DFT results

NbWCN (P3m1, No. 156) was studied in AM05, where its energy of formation equals -0.6 eV/atom.
Within vdW-DF, δ-HfN is found to have an energy of formation of -1.9 eV/atom. Measurements on HfN (Fm-3m) find a formation enthalpy of -373.6 kJ/mol (298.15 K).
ilmenite-type ZnTiO3 was studied in optB88-vdW, where its energy of formation equals -2.8 eV/atom. Experimentally, it has a formation enthalpy of -309.1 kcal/mol (298 K).
wurtzite CdSe (P6_3mc, No. 186) was studied in DFT (r2SCAN) (remark: doubtful: it includes the strain energy of another functional's geometry), where its energy of formation equals -0.8 eV/atom. In experiments on it, the formation enthalpy is -136.4 kJ/mol, or -0.7068 eV/atom.
Within DFT (PBE), W2CSi (P-6m2) is found to have an energy of formation of 0.0 eV/atom.
ZrScNi4Si4 (Cmmm, No. 65) was studied in DFT (PBEsol), where its energy of formation equals -0.9 eV/atom.
Within PET-OMAD-S (machine-learned potential), Li4ICl3 (Pm-3m, No. 221) is found to have an energy of formation of -1.7 eV/atom.
PtCu2Al (P-3m1, No. 164) was studied in PET-MAD-S 1.6 (machine-learned potential), where its energy of formation equals -0.1 eV/atom.
Within DFT (r2SCAN), ScMgGe (P63/mmc) is found to have an energy of formation of -0.5 eV/atom.
NbW3 (Pm-3m, No. 221) was studied in DFT (r2SCAN), where its energy of formation equals 0.6 eV/atom.
Within DFT (LDA), LaSc3As4 (Pm-3m, No. 221) is found to have an energy of formation of -1.3 eV/atom.
Within DFT (LDA), Al2SeS (R3m, No. 160) is found to have an energy of formation of -0.8 eV/atom.